DFT results

## tetragonal Pb₂HfBa₃O₉ (P4/mmm, no. 123), neutral O vacancy (site 4 of 4), calculated in a cell of 30 atoms
r²SCAN results
average displacement of first-nearest-neighbor atoms away from the defect site: 0.151 Å
displacement d_max of the most displaced host atom: 0.583 Å

## Ni2GaSb (Pmn21), (100) surface, 3.7 Å film
PET-OMat-S (machine-learned potential) results
specific surface energy: 0.91 J m⁻²

## delta-GaSe (P6₃mc, no. 186), two-dimensional (2D) nanosheet, N = 2 layers
LDA results
cleavage energy E_cl: 0.14 J m⁻²

## Fe2RuPb (Fm-3m), (110) surface, 8.7 Å film
PBE results
magnetic moment per atom: 1.53 μB/atom

## hexagonal GaSc₅N₆ (P6̄2m, no. 189)
PBEsol results
remark: doubtful: the cell and its end members may not have kept one structure
GaN–ScN mixing energy (P63mc endmembers as reference): 72.69 meV per atom

## Ge7C (P3m1), neutral Ge vacancy (site 7 of 7), 32-atom cell, C-rich
LDA results
remark: doubtful: it includes the strain energy of another functional's geometry
E_f: 2.14 eV

## orthorhombic NbTaP₂ (0 1 0) (Imm2, no. 44), 8.4-Å-thick slab
PBE results
E_vac − E_F: 4.73 eV

## Zr2SiGeO8 (Pmmm)
PBE results
remark: doubtful: it includes the strain energy of another functional's geometry
heat of formation: -2.48 eV atom⁻¹

## rhombohedral ReW₃ (0001) (R3̄m, no. 166), 3.6-Å-thick slab
r²SCAN results
remark: doubtful: it includes the strain energy of another functional's geometry
specific surface energy: 3.51 J m⁻²

## Pt₂GeSi, (100)-oriented slab, t_film ≈ 7 Å, surface ∥ parent {110}_tet, Ti replacing the outermost Ge
PBEsol+SOC results
density of states within about 0.2 eV of the Fermi energy: 0.546 states/eV per atom

## orthorhombic RhTaTe₄ (Pmn2₁, no. 31)
PBE+D3(BJ) results
V/N: 25.1 A^3/atom

## SnSiS2Te2, sheet
PBE results
density of states within about 0.4 eV of the Fermi energy: 0.351 states/eV per atom